{"formula": "sodium lanthanum titanate", "sg": "R3, no. 146", "case": "neutral vacant titanium site (site 1 of 2), 40-atom cell, from the pure elements", "xc": "LDA", "remark": "doubtful: it includes the strain energy of another functional's geometry", "defect formation energy [eV]": 15.97}
{"formula": "Cd5ZnSTe5", "sg": "Pmm2, no. 25", "case": "neutral vacant tellurium site (site 2 of 5), 24-atom cell", "xc": "HISS", "theoretical widest gap near the Fermi level [eV]": 1.590, "theoretical gap between filled and empty levels [eV]": 1.590}
{"formula": "ordered CuIn0.5Al0.5O2", "sg": "C2/m, no. 12", "case": "neutral vacant aluminum site, 32-atom cell", "xc": "r2SCAN", "mean outward shift of the defect site's first shell of neighbours [Å]": 0.259, "largest shift of a host atom [Å]": 0.424}
{"formula": "Zn2GaPN4", "sg": "Pmn2_1, no. 31", "xc": "r2SCAN+D3(BJ)-ATM", "mean electron mass [electron masses]": 0.30}